{"compound": "InGaZnO₄:Te (R3m, 11.1% substitution on the In site, [Te] = 1.4×10²¹ cm⁻³)", "system": "Ga/Zn layer-ordered crystal, periodic neutral dopants on C_s sites, pristine r2SCAN cell, no SOC", "method": "TASK on r2SCAN geometries", "remark": "not checked against measurements; another form is close in energy, and other methods may prefer it", "mean energy of the Te p level in the conduction band above the valence band edge [eV]": 5.55, "bottom of the Te p level in the conduction band (above the valence band edge) [eV]": 4.73, "upper bound of the Te p resonance in the conduction band above the VBM [eV]": 6.37, "occupation of the Te p level in the conduction band [%]": 0.0, "share on Te of the Te p level in the conduction band [%]": 34}